First-principles data

r²SCAN run on orthorhombic TaBeGa(121) slab (space group Imma, #74) finished: surface formation energy = 2.25 J m⁻²
r2SCAN+rVV10 run on orthorhombic Sc4BS3(010) slab (space group Cmmm, #65) finished: surface formation energy = 1.09 J m⁻²
r²SCAN run on MnFe4Ga (space group P-1), (010) surface finished: surface formation energy = 1.98 J m⁻²
r²SCAN run on tetragonal BaMg9Ag2(001) slab (space group I41/amd, #141) finished: surface formation energy = 0.80 J m⁻²
r²SCAN run on cubic Fe2Al3Si(331) slab (space group Fd-3m, #227) finished: surface formation energy = 1.66 J m⁻²
r2SCAN+rVV10 run on orthorhombic AgSn2Te3(010) slab (space group Immm, #71) finished: surface formation energy = 0.39 J m⁻²
r²SCAN run on monoclinic Sr3Al2O6(31-1) slab (space group C2/c, #15) (remark: perhaps lowered by a distortion) finished: surface formation energy = 0.99 J m⁻²
RPBE run on monoclinic Pd5Au7(100) slab (space group C2/m, #12) finished: surface formation energy = 0.89 J m⁻²
r²SCAN run on tetragonal Cr4Re(100) slab (space group I4/m, #87) finished: surface formation energy = 2.88 J m⁻²
r2SCAN+rVV10 run on monoclinic In15BSb16(041) slab (space group Cm, #8) finished: surface formation energy = 0.48 J m⁻²
r2SCAN+rVV10 run on cubic Zr3Ni3Sb4(411) slab (space group I-43d, #220), spin-paired calculation (remark: may be polar) finished: surface formation energy = 1.67 J m⁻²
PBEsol run on orthorhombic MgGeN2 (space group Pna21), (100) surface finished: surface formation energy = 1.75 J m⁻²
r2SCAN+rVV10 run on monoclinic CaLa2PtO6(11-1) slab (space group P21/c, #14) (remark: may be polar) finished: surface formation energy = 1.63 J m⁻²
r²SCAN run on orthorhombic SrIrO3(120) slab finished: surface formation energy = 1.26 J m⁻²
PBEsol run on orthorhombic Y2NiGaSn5(115) slab (space group Amm2, #38), spin-paired calculation finished: surface formation energy = 0.94 J m⁻²
r²SCAN run on tetragonal Pr5Si4(112) slab (space group P41212, #92) finished: surface formation energy = 1.07 J m⁻²
r2SCAN+U run on monoclinic KLuMnWO6(001) slab (space group P21, #4) finished: surface formation energy = 0.55 J m⁻²
r2SCAN+rVV10 run on monoclinic SiAs2Se4(112) slab (space group Cm, #8) (remark: may be polar) finished: surface formation energy = 0.28 J m⁻²
r2SCAN+rVV10 run on rhombohedral ZrW7S16(0001) slab (space group R3m, #160) finished: surface formation energy = 0.21 J m⁻²
r²SCAN run on Lu2Zr2O7 (space group C2/m), (111) surface finished: surface formation energy = 1.03 J m⁻²
r²SCAN run on tetragonal MgGa2GeN4(112) slab (space group I-42m, #121) (remark: may be polar) finished: surface formation energy = 2.61 J m⁻²
r²SCAN run on tetragonal Fe5Ni6Ge(112) slab (space group P4/mmm, #123) finished: surface formation energy = 2.11 J m⁻²
PBEsol run on cubic MgHfIr2(110) slab (space group Fm-3m, #225) finished: surface formation energy = 2.30 J m⁻²
r2SCAN+rVV10 run on tetragonal MgAl2GeN4(110) slab (space group I-42m, #121) finished: surface formation energy = 2.41 J m⁻²
r²SCAN run on orthorhombic ScGe2(150) slab (space group Cmcm, #63) finished: surface formation energy = 1.11 J m⁻²
r²SCAN run on rhombohedral Zn2Ni3SbO8(10-11) slab (space group R-3m, #166) finished: surface formation energy = 1.40 J m⁻²
r²SCAN run on orthorhombic YPd2Ga(110) slab (space group Pnma, #62) finished: surface formation energy = 1.32 J m⁻²
r²SCAN run on Heusler Co2TaGa(211) slab finished: surface formation energy = 2.89 J m⁻²
r²SCAN run on Ce5Zr3O16 (space group C222), (100) surface finished: surface formation energy = 1.61 J m⁻²
r2SCAN+D4 run on orthorhombic HfTe5(041) slab (space group Cmcm, #63) finished: surface formation energy = 0.19 J m⁻²
r2SCAN+rVV10 run on orthorhombic CsLaMgTe3(010) slab (space group Cmcm, #63) finished: surface formation energy = 0.27 J m⁻²
r2SCAN+rVV10 run on cubic In32SiP31(110) slab (space group P-43m, #215) finished: surface formation energy = 0.84 J m⁻²